{"compound": "Sn2Pb2P2BrCl", "space_group": "P2/m, monoclinic", "method": "PBEsol", "remark": "doubtful", "G_Hill [GPa]": 22.53, "VRH-averaged elastic modulus E [GPa]": 58.26, "ν (Hill average)": 0.293, "polycrystalline P-wave velocity [km s⁻¹]": 3.454, "aggregate shear-wave velocity VS [km s⁻¹]": 1.869, "θD from elastic constants [K]": 207.8}
{"compound": "VNbO4", "space_group": "Pmn21, orthorhombic", "method": "SevenNet-l3i5 (machine-learned potential)", "G_Hill [GPa]": 59.13, "VRH-averaged elastic modulus E [GPa]": 158.2}
{"compound": "Co3Ag", "space_group": "Pmmn, orthorhombic", "method": "PET-OMat-S (machine-learned potential)", "G_Hill [GPa]": 46.41, "VRH-averaged elastic modulus E [GPa]": 126.0}
{"compound": "Cs4Ag2SbBi", "space_group": "Amm2, orthorhombic", "method": "PET-MAD-S 1.6 (machine-learned potential)", "G_Hill [GPa]": 5.98, "VRH-averaged elastic modulus E [GPa]": 15.81, "highest Gamma-point phonon wavenumber of the calculated cell [cm^-1]": 175.8}
{"compound": "CdHg3Zn2Te6", "space_group": "P1", "method": "PET-MAD-S 1.6 (machine-learned potential)", "G_Hill [GPa]": 16.35, "VRH-averaged elastic modulus E [GPa]": 43.40, "highest Gamma-point phonon wavenumber of the calculated cell [cm^-1]": 174.7, "formation energy referenced to the Cc phases of Cd2ZnTe3 and Hg2ZnTe3 [meV per atom]": 0.302, "ν (Hill average)": 0.327, "polycrystalline P-wave velocity [km s⁻¹]": 3.065}
{"compound": "BiSbSeTe2", "space_group": "P2/m, monoclinic", "method": "rev-vdW-DF2", "G_Hill [GPa]": 19.31, "VRH-averaged elastic modulus E [GPa]": 48.18, "ν (Hill average)": 0.248}
{"compound": "HfTi2Nb2C2N3", "space_group": "Imm2", "method": "PET-OMat-S (machine-learned potential)", "G_Hill [GPa]": 149.2, "VRH-averaged elastic modulus E [GPa]": 377.2, "highest Gamma-point phonon wavenumber of the calculated cell [cm^-1]": 672.7, "formation energy referenced to the Imm2 phases of Ti3Nb2C2N3 and Hf3Nb2C2N3 [meV per atom]": 19.40, "ν (Hill average)": 0.264, "polycrystalline P-wave velocity [km s⁻¹]": 7.614}
{"compound": "B2SbAs", "space_group": "P-4m2, tetragonal", "method": "PBEsol", "G_Hill [GPa]": 102.5, "VRH-averaged elastic modulus E [GPa]": 239.4, "formation energy referenced to the F-43m phases of BSb and BAs [meV per atom]": 59.23, "ν (Hill average)": 0.167, "polycrystalline P-wave velocity [km s⁻¹]": 6.666, "aggregate shear-wave velocity VS [km s⁻¹]": 4.214}
{"compound": "SnGeSi6O16", "space_group": "C2", "method": "rigid-ion Morse (force field)", "G_Hill [GPa]": 26.55, "VRH-averaged elastic modulus E [GPa]": 38.76, "highest Gamma-point phonon wavenumber of the calculated cell [cm^-1]": 1068, "formation energy referenced to the C2 phases of GeSi3O8 and SnSi3O8 [meV per atom]": 2.066}
{"compound": "Hf3Rh3SiGe2", "space_group": "P-6, hexagonal", "method": "MACE-MPA-0 (machine-learned potential)", "G_Hill [GPa]": 77.61, "VRH-averaged elastic modulus E [GPa]": 203.7, "highest Gamma-point phonon wavenumber of the calculated cell [cm^-1]": 337.0, "ν (Hill average)": 0.312, "polycrystalline P-wave velocity [km s⁻¹]": 4.994, "aggregate shear-wave velocity VS [km s⁻¹]": 2.608}
{"compound": "SnGe5Si10", "space_group": "P1, triclinic", "method": "GFN1-xTB (tight binding)", "G_Hill [GPa]": 39.04, "VRH-averaged elastic modulus E [GPa]": 100.4, "highest Gamma-point phonon wavenumber of the calculated cell [cm^-1]": 437.8, "formation energy referenced to the Cm phases of Sn3Si5 and Ge3Si5 [meV per atom]": -33.97, "ν (Hill average)": 0.286, "empirical-model Hv [GPa]": 5.895}
{"compound": "ScGa3O6", "space_group": "R-3, rhombohedral", "method": "MACE-MPA-0+D3(BJ) (machine-learned potential)", "G_Hill [GPa]": 80.52, "VRH-averaged elastic modulus E [GPa]": 206.8, "C11 [GPa]": 331.1, "C12 [GPa]": 134.1, "C13 [GPa]": 77.36, "C33 [GPa]": 236.3}